Calculations on LaAgAl2 (R-3m) with DFT (r2SCAN) yield a La 5d electron count per atom (filled states) of 2.4, a centre of gravity of the occupied La 5d states with respect to the Fermi energy of -1.96 eV, a La 4f electron count per atom (filled states) of 0.1, a centre of gravity of the occupied La 4f states with respect to the Fermi energy of -1.44 eV, an Ag 4d electron count per atom (filled states) of 9.7 and a centre of gravity of the occupied Ag 4d states with respect to the Fermi energy of -5.48 eV.